wurtzite GaN (P63mc), Fe on Ga's site next to a vacancy of N, charge +3, spin 5/2, about C3v symmetry, nucleus: Ga with 4 N at 1.93 to 1.97 Å, 3.29 Å from the atom with the most spin, mean of 6 alike / hybrid DFT (HSE06) / spin density integrated over the atom's Voronoi cell 0.011 electrons / s-projected spin magnetization within the atom's PAW sphere 0.003 electrons / net p-electron spin within the atom's projector augmented-wave sphere 0.006 electrons / integrated d spin density inside the atomic PAW sphere 0.005 electrons